Computed values

Formula  Case  Functional  Remark  Thermodynamic charge-state transition energy (+1/0) measured from the valence band top of 4H-SiC [eV]  Thermodynamic charge-state transition energy (0/-1) measured from the valence band top of 4H-SiC [eV]
carbon dangling bond (three silicon neighbors) with added sulfur near the interface between SiO2 and the polar faces of 4H-SiC  1.0 Å from the SiO2/4H-SiC(000-1) C-face interface (interface 2), on the 4H-SiC side  TASK  one site in one model; a lower structure may be missing; the same calculation in HSE06 missed its lab check  0.31  1.21